Simulation summary

[r²SCAN+U] SnCrKO4 (#6): avg. spin mag. moment per Cr (own + induced) = 3 μB
[r2SCAN] Zn2Pt2ZrSr (#164): bulk modulus B = 86 GPa
[r2SCAN] Au6Pd5Fe (#71): plasma energy ħω_p = 4.94 eV, root mean square (RMS) electron velocity on the Fermi surface = 5.39 ×10⁵ m/s, ρλ = 13.4 ×10⁻¹⁶ Ω m², minimum plasma frequency = 4.82 eV, ωp,max = 5.13 eV, ρλ product along the best axis = 12.2 ×10⁻¹⁶ Ω m²
[r2SCAN] TiNi4Al5 (P4/mmm): distance between the nearest nickel and aluminum atoms = 2.47 Å, distance between the nearest titanium and aluminum atoms = 2.82 Å
[r2SCAN] Fe2BaP2 (#139): fractional change in magnetic moment per fractional change in volume = 1.02, K = 62.9 GPa
[r2SCAN] Cu3Rh2Ba (#63): Vzz(Ba) = -12.7 ×10²¹ V/m², EFG asymmetry (Ba) = 0.02, size of the Ba NMR quadrupolar coupling CQ = 72.7 MHz, highest Ba NQR frequency = 36.4 MHz, Vzz(Rh) = 4.74 ×10²¹ V/m², EFG asymmetry (Rh) = 0.48
[HSE06] Ni3MgSr2As4 (#115): computed energy band gap = 0.00 eV
[r2SCAN] Fe6Ge2P (#189): distance between the nearest iron and phosphorus atoms = 2.22 Å, distance between the nearest iron and germanium atoms = 2.42 Å
[HSE06] C12H8O3 (#2): computed direct band gap = 3.51 eV, bandgap calculated with spin–orbit coupling (SOC) = 3.50 eV
[r2SCAN] OsLuBa2O6 (#225): formation energy from the elements = -2.78 eV/atom
[HSE06 with spin–orbit coupling] As2Se3 (#12): CBM effective mass = 0.18 m₀ [experiment: As2Se3 (phase not stated): electron mass = 0.36 m_e]
[r2SCAN] Pt6Pd5Ta (#71): formation energy from the elements = -0.32 eV/atom
[r2SCAN] A15 PtTi3: plasma energy ħω_p = 3.15 eV, root mean square (RMS) electron velocity on the Fermi surface = 2.90 ×10⁵ m/s, ρλ = 15.3 ×10⁻¹⁶ Ω m², transport spin polarisation = 14 %
[r2SCAN] InAu2Ca (#194): bare intraband plasma frequency ħω_p = 5.60 eV, smallest eigenvalue of the unscreened plasma frequency tensor = 4.32 eV, position of the lowest plasmon resonance = 11.08 eV, localised surface plasmon Q factor (−ε1/ε2) for 633 nm light = 1.4, solar absorptance αs (opaque) = 27 %, visible light transmittance of a 10 nm film = 45 %
[r2SCAN] Mn2MoP (#63): molybdenum 4d density of states at the Fermi energy per eV per molybdenum atom = 0.78, manganese 3d density of states at the Fermi energy per eV per manganese atom = 0.66, phosphorus 3p density of states at the Fermi energy per eV per phosphorus atom = 0.13
[r2SCAN] Ru2YSrSi2 (#99), Ru-99 Mossbauer data: Ru isomer shift relative to Ru metal = -0.29 mm/s, Ru quadrupole interaction eQV_zz = 0.65 mm/s, Vzz(Ru) = 8.34 ×10²¹ V/m², EFG asymmetry (Ru) = 0.20